Calculated properties

formula & case & functional & remark & result \\
\hline
amorphous ternary oxide containing gallium and zinc in a mole ratio of 1 to 5 & O atom (bonded to 1 Ga and 2 Zn; 2.71 Å from the defect) at an O vacancy with one H 2.3 Å away (charge -1; as H on metal; the missing O was bonded to 2 Ga and 1 Zn; the metals nearest to the vacant site are Ga at 1.6 Å, Ga at 1.8 Å, Zn at 2.5 Å, Zn at 2.9 Å and Zn at 3.3 Å) & HSE06 on r2SCAN geometries & such values missed their lab check; a learned potential made the glass; metals trap two of the electrons, and in HSE06 such forms are almost never as stable as charge +1 & electric quadrupole coupling constant C_Q of the O-17 nucleus 5.62 MHz \\
amorphous ternary oxide containing indium and gallium in a mole ratio of 1 to 2 & O atom (bonded to 1 In and 3 Ga; 2.52 Å from the defect) at an O vacancy holding one H (charge +1; as H on metal; the missing O was bonded to 1 In and 2 Ga; nearest metals Ga at 1.9 Å, In at 2.3 Å, Ga at 2.5 Å, Ga at 2.8 Å and Ga at 3.5 Å) & DFT (r2SCAN) & such values missed their lab check; a learned potential made the glass & electric quadrupole coupling constant C_Q of the O-17 nucleus 1.88 MHz; asymmetry parameter η of the electric field gradient tensor 0.61 \\
amorphous ternary oxide containing indium and gallium in a mole ratio of 1 to 5 & O atom (bonded to 3 Ga at 1.82 to 2.05 Å), quenched sample no. 3, free of defects & LAK on r2SCAN geometries & such values missed their lab check; a learned potential made the glass & electric quadrupole coupling constant C_Q of the O-17 nucleus 4.61 MHz \\
amorphous In2O3 & O atom (bonded to 4 In at 2.11 to 2.27 Å), defect-free, quenched sample 7 & LAK on r2SCAN geometries & such values missed their lab check; a learned potential made the glass; the sign means little, as η is near 1 & electric quadrupole coupling constant C_Q of the O-17 nucleus 2.30 MHz \\